{"formula": "orthorhombic Sc3FeC4(100) slab", "sg": "Immm, no. 71", "case": "film thickness 5.0 Å", "xc": "GGA-PBEsol", "specific surface energy [J/m2]": 2.46}
{"formula": "monoclinic Zr2NiS4(010) slab", "sg": "Cm, no. 8", "case": "film thickness 5.5 Å", "xc": "HSE", "specific surface energy [J/m2]": 1.00}